First-principles data

- Cd4MgTe5 in R3m, no. 160: DFT-r2SCAN Kurtz–Perry effective second-harmonic generation coefficient dKP 42.8 pm/V, largest nonlinear optical coefficient d with fundamental and second harmonic polarised in the same direction 60.4 pm/V, Miller coefficient 0.211 pm/V
- Ca2La2MgTi3O12 in P1: DFT-r2SCAN Kurtz–Perry effective second-harmonic generation coefficient dKP 3.27 pm/V, largest nonlinear optical coefficient d with fundamental and second harmonic polarised in the same direction 6.41 pm/V, Miller coefficient 0.048 pm/V
- In2Zn3Te6 in R3, no. 146: DFT-r2SCAN Kurtz–Perry effective second-harmonic generation coefficient dKP 52.6 pm/V, largest nonlinear optical coefficient d with fundamental and second harmonic polarised in the same direction 122 pm/V, Miller coefficient 0.130 pm/V
- Cu2Sr2SeSF2 in P4mm, no. 99: DFT-r2SCAN Kurtz–Perry effective second-harmonic generation coefficient dKP 0.31 pm/V, largest nonlinear optical coefficient d with fundamental and second harmonic polarised in the same direction 0.71 pm/V, Miller coefficient 0.004 pm/V